HfCl4 adsorbed on a full inhibitor layer of aniline (bound by aniline → aniline*; 3.3 per nm²), less one molecule per cell, on amorphous HfO2 with a surface F density of 6.7 nm⁻² (1.19 nm² cell) was studied in transition-state theory on HSE06-D3(BJ)//r²SCAN+rVV10 (remark: not checked against measurements; it binds more strongly between the inhibitors; one patch of a glass that a learned potential made; the slab has a lower form; with estimated vibrations), where its Arrhenius E_des for intact molecular desorption at 250 °C equals 1.59 eV, its lg(k_des/s⁻¹), molecular desorption, T = 150 °C equals -1.0, its lg(k_des/s⁻¹), molecular desorption, T = 250 °C equals 2.6 and its lg(k_des/s⁻¹), molecular desorption, T = 350 °C equals 5.1. MoCl5 adsorbed on a full inhibitor layer of (dimethylamino)dimethyl(3,3,3-trifluoropropyl)silane (bound by SiMe2(C2H4CF3)(NMe2) + H* → SiC5H10F3* + C2H7N; 2.1 per nm²), less one molecule per cell, on OH-terminated amorphous SiO2 (4.1 OH nm⁻²) (1.45 nm² cell, gas at 10 Pa) was studied in transition-state theory on HSE06-D3(BJ)//r²SCAN+rVV10 (remark: not checked against measurements; one patch of a glass that a learned potential made; the slab has a lower form; with estimated vibrations), where its log10 θeq of the intact molecule at 400 °C, neglecting reactions equals -6.5. The reaction Co(C5H5)* + H2 → CoH(C5H5)* + H* (with that H on an atom that held the fragment) on TiN(111), with a full layer of O in the places of the next N, and H on one O in three, carrying the product of O-H* + CoCp2 → O-Co(C5H5)* + CpH (0.93 nm² cell) was studied in r²SCAN+rVV10 (remark: not checked against measurements; the precursor's own reaction is doubtful; the reference surface isn't in its lowest form), where its reaction barrier from the adsorbed state equals 0.41 eV, its saddle-point energy relative to the isolated reactants equals 0.31 eV and its reaction energy before product desorption, relative to the separated reactants equals 0.15 eV.